First-principles data

formula, symmetry, theory, "energy of mixing ΔE_mix (reference states: Ga₃AlO₆ and In₃AlO₆, both in space group Cm) [meV/atom]"
AlGaIn₂O₆, Cm, DFT (PBEsol), -58.65